Computed values

Within HLE17, a neutral Ru vacancy (V(Ru)) (site 2 of 2) in NbWRu2O8 in Pmmm (36-atom host supercell) is found to have a DOS near EF (about ±0.4 eV) of 0.601 states/eV per atom.
ScNiGe in Pnma was studied in SCAN+rVV10, where its DOS near EF (about ±0.4 eV) equals 0.457 states/eV per atom.
Neutral Ge on the Au site (Ge(Au)) in CaAuZn2Ge in I4mm (25-atom host supercell) was studied in HSE, where its DOS near EF (about ±0.4 eV) equals 0.257 states/eV per atom.
Within HSE, Cu on the Ru site (Cu(Ru)) in Nb6RuIn in Pm-3 (substitution level 1/4) is found to have a DOS near EF (about ±0.4 eV) of 0.696 states/eV per atom.
Within TM, Ti4RuNi3Si4 in Pm is found to have a DOS near EF (about ±0.4 eV) of 0.684 states/eV per atom.
Sr2Ca3Pd2 in P-1 was studied in HSE, where its DOS near EF (about ±0.4 eV) equals 0.462 states/eV per atom.
Mn on the Fe site (Mn(Fe)) (site 6 of 6) in Fe6Co4PdNi in P4mm (doped with 8.33% manganese) was studied in r²SCAN, where its DOS near EF (about ±0.4 eV) equals 0.607 states/eV per atom, its spin polarisation of the electronic states near the Fermi level equals -57.45 %, its total spin magnetic moment of the cell equals 52.22 μ_B and its highest spin magnetic moment among all atomic sites equals 3.324 μ_B.
Within rVV10, Sb substituting for S (site 5 of 10) in Ta2NbMo2S10 in P1 (1 in 20) is found to have a DOS near EF (about ±0.4 eV) of 0.458 states/eV per atom.
Be on the Si site (Be(Si)) in triiron silicide in Fm-3m (substitution level 1/8) was studied in HSE, where its DOS near EF (about ±0.4 eV) equals 0.455 states/eV per atom, its spin polarisation of the electronic states near the Fermi level equals -47.97 % and its highest spin magnetic moment among all atomic sites equals 3.041 μ_B.
Within WC, Ni on the Fe site (Ni(Fe)) (site 4 of 4) in Fe13Co2Pt in P4/mmm (doped with 7.69% nickel) is found to have a DOS near EF (about ±0.4 eV) of 0.730 states/eV per atom, a spin polarisation of the electronic states near the Fermi level of -44.66 %, a total spin magnetic moment of the cell of 36.92 μ_B and a highest spin magnetic moment among all atomic sites of 2.732 μ_B.
Sr2Pt4AlGe3 in P-4m2 was studied in HSE, where its DOS near EF (about ±0.4 eV) equals 0.435 states/eV per atom.
Within r²SCAN, Pt on the Sn site (Pt(Sn)) in alpha-tin monoxide in P4/nmm (substitution level 1/16) is found to have a DOS near EF (about ±0.4 eV) of 0.024 states/eV per atom.
Neutral Hf on the Rh site (Hf(Rh)) in Hf2RhNiCu2Al2 in P-4m2 (32-atom host supercell) was studied in r²SCAN, where its DOS near EF (about ±0.4 eV) equals 0.548 states/eV per atom.
Au on the Pt site (Au(Pt)) in CrPtPd6 in P4/mmm (substitution level 1/4) was studied in mBEEF, where its DOS near EF (about ±0.4 eV) equals 1.202 states/eV per atom, its spin polarisation of the electronic states near the Fermi level equals 39.30 % and its highest spin magnetic moment among all atomic sites equals 3.525 μ_B.
Within HSE12, a neutral Nb vacancy (V(Nb)) (next to 8 Nb) in TaNb8 in I4/mmm (27-atom host supercell) is found to have a DOS near EF (about ±0.4 eV) of 1.025 states/eV per atom.
A neutral Se vacancy (V(Se)) in La2AsSe in I4_1/amd (32-atom host supercell) was studied in DFT-LDA, where its DOS near EF (about ±0.4 eV) equals 0.434 states/eV per atom.
Within r²SCAN, neutral Mo on the Si site (Mo(Si)) in TiMoSi in Pnma (24-atom host supercell) is found to have a DOS near EF (about ±0.4 eV) of 0.587 states/eV per atom.
Within OFR2, Ag on the Ir site (Ag(Ir)) in Nb6IrNi in Pm-3 (substitution level 1/4) is found to have a DOS near EF (about ±0.4 eV) of 0.981 states/eV per atom.
TaNi5 in F-43m was studied in DFT-LDA, where its DOS near EF (about ±0.4 eV) equals 0.933 states/eV per atom.
Within r2SCAN+D3(BJ), Ba2Nb13ZnO18 in Fmm2 is found to have a DOS near EF (about ±0.4 eV) of 0.274 states/eV per atom.
Mn substituting for Cu in Zr2CuP in Amm2 (1 in 7) was studied in r²SCAN, where its DOS near EF (about ±0.4 eV) equals 0.609 states/eV per atom.
Within r²SCAN, Mn6Fe3CoGe6 in P312 is found to have a DOS near EF (about ±0.4 eV) of 0.516 states/eV per atom, a spin polarisation of the electronic states near the Fermi level of -39.06 % and a highest spin magnetic moment among all atomic sites of 3.380 μ_B.
A neutral Pt vacancy (V(Pt)) in PtPd in P-6m2 (36-atom host supercell) was studied in r²SCAN, where its DOS near EF (about ±0.4 eV) equals 1.628 states/eV per atom.
W on the Ta site (W(Ta)) in Zr3TaSi2 in Fmm2 (substitution level 1/6) was studied in TM, where its DOS near EF (about ±0.4 eV) equals 0.479 states/eV per atom.
As on the Se site (As(Se)) (site 3 of 4) in TiMo3Se8 in Pmm2 (substitution level 1/16) was studied in r2SCAN+rVV10, where its DOS near EF (about ±0.4 eV) equals 0.467 states/eV per atom.
Within r2SCAN-L, Hf4GaAlN2 in P-6m2 is found to have a DOS near EF (about ±0.4 eV) of 0.326 states/eV per atom.
A neutral native U interstitial (U(i)) in uranium diantimonide in P4/nmm (24-atom host supercell) was studied in GGA-PBEsol, where its DOS near EF (about ±0.4 eV) equals 2.016 states/eV per atom, its spin polarisation of the electronic states near the Fermi level equals 39.45 %, its total spin magnetic moment of the cell equals 6.912 μ_B and its highest spin magnetic moment among all atomic sites equals 1.802 μ_B.
Within r²SCAN, Zr substituting for V in VCr2AlB4 in Pmmm (1 in 4) is found to have a DOS near EF (about ±0.4 eV) of 0.363 states/eV per atom.
Within GGA-PBEsol, Sb substituting for Co in Co2C in Pnnm (1 in 16) is found to have a DOS near EF (about ±0.4 eV) of 0.835 states/eV per atom.
Within HSE, Fe substituting for Cu (site 1 of 5) in Co3Ni2Cu5 in P3m1 (20% Fe) is found to have a DOS near EF (about ±0.4 eV) of 0.424 states/eV per atom, a spin polarisation of the electronic states near the Fermi level of -46.84 %, a total spin magnetic moment of the cell of 10.23 μ_B and a highest spin magnetic moment among all atomic sites of 3.179 μ_B.
Within optPBE-vdW, Mn3AlB4 in Pmmm is found to have a DOS near EF (about ±0.4 eV) of 0.498 states/eV per atom, a spin polarisation of the electronic states near the Fermi level of 11.09 % and a highest spin magnetic moment among all atomic sites of 1.610 μ_B.
Cl substituting for Se in Sc2Se in P63/mmc (1 in 8) was studied in r²SCAN, where its DOS near EF (about ±0.4 eV) equals 1.255 states/eV per atom.